According to r2SCAN, Al2V3 (C2/c, #15) has a field gradient Vzz (Al) of 1.03 ×10²¹ V/m², a field gradient's asymmetry (Al) of 0.49, a quadrupole coupling size (Al) of 3.65 MHz and a highest NQR line (Al) of 1.05 MHz.
According to r2SCAN, AlPd8Sb2 (Immm, #71) has a field gradient Vzz (Al) of 1.03 ×10²¹ V/m², a field gradient's asymmetry (Al) of 0.53, a quadrupole coupling size (Al) of 3.64 MHz, a highest NQR line (Al) of 1.04 MHz, a field gradient Vzz (Sb) of -3.54 ×10²¹ V/m² and a field gradient's asymmetry (Sb) of 0.40.